compound  case  method  remark  NQCC C_Q for Ga-71 [MHz]
a-Ga2O3  Ga atom (bonded to 4 O; 3.17 Å from the defect) at an O vacancy (charge 0; the missing O was bonded to 3 Ga; nearest metals Ga at 1.6 Å, Ga at 1.7 Å, Ga at 1.8 Å, Ga at 3.2 Å and Ga at 3.4 Å)  HSE06 on r²SCAN geometries  such values missed their lab check; a learned potential made the glass; the sign means little, as η is near 1  15.1
In-Ga-O in the amorphous phase (In:Ga at. ratio 1:5)  Ga atom (bonded to 4 O; 3.50 Å from the defect) at interstitial H (charge -1; as H on metal; nearest metals Ga at 1.5 Å, Ga at 2.7 Å, Ga at 2.9 Å, In at 3.2 Å and Ga at 3.3 Å)  HSE06 on r²SCAN geometries  such values missed their lab check; a learned potential made the glass; usually not the lowest form at this charge; includes a lasting rearrangement of the glass  22.8
Ga-Zn-O in the amorphous phase (Ga:Zn at. ratio 5:1)  Ga atom (bonded to 5 O; to 4 O without the defect; 3.97 Å from the defect) at an O vacancy (charge 0; the missing O was bonded to 3 Ga; nearest metals Ga at 1.6 Å, Ga at 1.7 Å, Ga at 2.3 Å, Ga at 3.2 Å and Ga at 3.3 Å)  HSE06 on r²SCAN geometries  such values missed their lab check; a learned potential made the glass; includes a lasting rearrangement of the glass  -15.2
In-Ga-O in the amorphous phase (In:Ga at. ratio 1:2)  Ga atom (bonded to 5 O; to 4 O without the defect; 2.13 Å from the defect) at an O vacancy holding one H (charge -1; as H on metal; the missing O was bonded to 3 Ga; nearest metals Ga at 1.9 Å, Ga at 2.1 Å, Ga at 2.4 Å, Ga at 2.7 Å and Ga at 3.4 Å)  HSE06 on r²SCAN geometries  such values missed their lab check; a learned potential made the glass; it may ionize in a larger cell; metals trap two of the electrons, and in HSE06 such forms are almost never as stable as charge +1; the sign means little, as η is near 1  -16.3